Calculations on an interstitial H atom in cubic scandia (#206) (total magnetization (μB): 1 for q = 0, 0 for q = -1) with r²SCAN + one-dimensional multiphonon theory with HSE06 coupling (remark: one charge is never the lowest (negative U); from an extrapolated curve; other routes probably dominate; near or past the s-wave limit, so it only shows fast capture; depends on where the coupling is taken; such values missed their lab check badly, and real capture can be far faster) yield a hole capture cross section by direct multiphonon emission at 300 K for the defect in charge state -1 of 1.4e-14 cm².
Calculations on a pair made of a Si dopant on an Al site and an interstitial H atom in alpha-aluminum oxide (#167) (net spin moment: 1 μB for charge -1, 0 μB for charge -2, metastable defect configuration for charge -1) with HISS + one-dimensional multiphonon theory with HSE06 coupling (remark: it has rearranged away from the named sites; such values missed their lab check badly, and real capture can be far faster) yield a direct multiphonon electron capture cross-section at 300 K, charge state -1 of 1e-15 cm².
Calculations on a Pt dopant on a Mg site in MgO (magnesium oxide) (total magnetization (μB): 1 for q = +1, 2 for q = 0) with HSE06 + one-dimensional multiphonon theory (remark: a lower electronic state was found; the carrier changes its orbital on the way; other routes probably dominate; such values missed their lab check badly, and real capture can be far faster) yield a direct multiphonon electron capture cross-section at 300 K, charge state +1 of 4.7e-20 cm², a direct multiphonon electron capture cross-section at 150 K, charge state +1 of 5.5e-20 cm², a direct multiphonon electron capture cross-section at 450 K, charge state +1 of 6.8e-20 cm², an electron trapping coefficient at 300 K via direct multiphonon emission, trap charge state +1 prior to capture of 9.2e-13 cm³/s and an Ea of the electron capture cross section around 300 K, defect initially in charge state +1 of 0.01 eV.
With HISS + one-dimensional multiphonon theory with HSE06 coupling, we obtain for a W monovacancy in 2H-tungsten disulfide (total magnetization (μB): 0 for q = 0, 1 for q = -1) (remark: the carrier changes its orbital on the way; other routes probably dominate; such values missed their lab check badly, and real capture can be far faster) a hole capture cross section by direct multiphonon emission at 300 K for the defect in charge state -1 of 4.1e-14 cm².
With HSE06 + one-dimensional multiphonon theory, we obtain for a Re dopant on a Ga site in monoclinic gallium(III) oxide (Ga site with 4 O ligands, mean bond length 1.84 Å, net spin moment 0 μB when the charge is +4 and 1 μB when it is +3, metastable geometry at charge +3) (remark: one vibration describes it poorly; from an extrapolated curve; other routes probably dominate; depends on where the coupling is taken; such values missed their lab check badly, and real capture can be far faster) a direct multiphonon electron capture cross-section at 300 K, charge state +4 of 1.5e-20 cm², a direct multiphonon electron capture cross-section at 150 K, charge state +4 of 5.5e-21 cm², a direct multiphonon electron capture cross-section at 450 K, charge state +4 of 7.2e-20 cm², an electron trapping coefficient at 300 K via direct multiphonon emission, trap charge state +4 prior to capture of 3.3e-13 cm³/s and an Ea of the electron capture cross section around 300 K, defect initially in charge state +4 of 0.08 eV.
Calculations on a pair made of a Ta dopant on a Hf site and an interstitial H atom in monoclinic hafnia (#14) (total magnetization (μB): 0 for q = 0, 1 for q = -1) with HISS + one-dimensional multiphonon theory with HSE06 coupling (remark: from an extrapolated curve; near or past the s-wave limit, so it only shows fast capture; such values missed their lab check badly, and real capture can be far faster) yield a direct multiphonon electron capture cross-section at 300 K, charge state 0 of 2.8e-14 cm².
Calculations on Ga on As's site in zinc-blende GaAs (F-43m) (net spin 1 μB at charge -1 and 0 μB at charge -2) with HISS + one-dimensional multiphonon theory with HSE06 coupling (remark: such values missed their lab check badly, and real capture can be far faster) yield a direct multiphonon electron capture cross-section at 300 K, charge state -1 of 4.6e-20 cm².
Calculations on an As dopant on an In site in InP (indium phosphide) (total magnetization (μB): 1 for q = +1, 0 for q = 0) with r²SCAN + one-dimensional multiphonon theory with HSE06 coupling (remark: such values missed their lab check badly, and real capture can be far faster) yield a direct multiphonon electron capture cross-section at 300 K, charge state +1 of 4.3e-14 cm².
With DD-r²SCAN + one-dimensional multiphonon theory with HSE06 coupling, we obtain for a pair made of a Zr dopant on a Si site and a Si monovacancy in α-quartz silica (#154) (total magnetization (μB): 0 for q = 0, 1 for q = -1) (remark: a lower electronic state was found; the carrier changes its orbital on the way; one vibration describes it poorly; near or past the s-wave limit, so it only shows fast capture; such values missed their lab check badly, and real capture can be far faster) a hole capture cross section by direct multiphonon emission at 300 K for the defect in charge state -1 of 7.3e-13 cm².
Calculations on Si on C's site next to interstitial O in 4H-SiC (P63mc) (on the quasi-cubic site of C, net spin 1 μB at charge +3 and 0 μB at charge +2) with DD-r²SCAN + one-dimensional multiphonon theory with HSE06 coupling (remark: one charge is never the lowest (negative U); the repulsion is overstated; such values missed their lab check badly, and real capture can be far faster) yield a hole capture cross section by direct multiphonon emission at 300 K for the defect in charge state +2 of 5.3e-20 cm².
With HISS + one-dimensional multiphonon theory with HSE06 coupling, we obtain for Ca on Ga's site next to P on N's site in wurtzite GaN (P63mc) (net spin 1 μB at charge 0 and 0 μB at charge -1) (remark: the pair isn't bound at some charges; from an extrapolated curve; other routes probably dominate; such values missed their lab check badly, and real capture can be far faster) a hole capture cross section by direct multiphonon emission at 300 K for the defect in charge state -1 of 3.8e-19 cm².
Calculations on Hf on Y's site in cubic Y2O3 (Ia-3) (on the Y site with 6 O neighbours at a mean 2.28 Å, net spin 0 μB at charge +1 and 1 μB at charge 0, in a metastable form at charge +1) with r²SCAN + one-dimensional multiphonon theory with HSE06 coupling (remark: from an extrapolated curve; such values missed their lab check badly, and real capture can be far faster) yield a direct multiphonon electron capture cross-section at 300 K, charge state +1 of 2.5e-15 cm².
With HSE06 + one-dimensional multiphonon theory, we obtain for an O monovacancy in hexagonal germania (net spin moment: 1 μB for charge +1, 0 μB for charge 0, metastable defect configuration for charge +1) (remark: one charge is never the lowest (negative U); from an extrapolated curve; other routes probably dominate; such values missed their lab check badly, and real capture can be far faster) a direct multiphonon electron capture cross-section at 300 K, charge state +1 of 9.3e-22 cm², a direct multiphonon electron capture cross-section at 150 K, charge state +1 of 2.6e-24 cm², a direct multiphonon electron capture cross-section at 450 K, charge state +1 of 6.5e-20 cm², an electron trapping coefficient at 300 K via direct multiphonon emission, trap charge state +1 prior to capture of 1.7e-14 cm³/s and an Ea of the electron capture cross section around 300 K, defect initially in charge state +1 of 0.26 eV.
With r²SCAN + one-dimensional multiphonon theory with HSE06 coupling, we obtain for an Os dopant on an In site in cubic indium(III) oxide (In site with 6 O ligands, mean bond length 2.18 Å, net spin moment 2 μB when the charge is +3 and 3 μB when it is +2, metastable geometry at charge +3) (remark: one charge would lose its carrier to a band; from an extrapolated curve; other routes probably dominate; such values missed their lab check badly, and real capture can be far faster) a direct multiphonon electron capture cross-section at 300 K, charge state +3 of 3.9e-18 cm².
With r²SCAN + one-dimensional multiphonon theory with HSE06 coupling, we obtain for a Tc dopant on a Ti site in rutile (titanium dioxide) (total magnetization (μB): 0 for q = +3, 1 for q = +2) (remark: depends on the cell's size; other routes probably dominate; such values missed their lab check badly, and real capture can be far faster) a direct multiphonon electron capture cross-section at 300 K, charge state +3 of 8.5e-18 cm².
With DD-r²SCAN + one-dimensional multiphonon theory with HSE06 coupling, we obtain for C on Ge's site next to C on Ge's site in diamond-cubic Ge (Fd-3m) (net spin 0 μB at charge -2 and 1 μB at charge -3, in a metastable form at charge -2) (remark: a lower electronic state was found; the pair isn't bound at some charges; such values missed their lab check badly, and real capture can be far faster) a direct multiphonon electron capture cross-section at 300 K, charge state -2 of 1.9e-16 cm².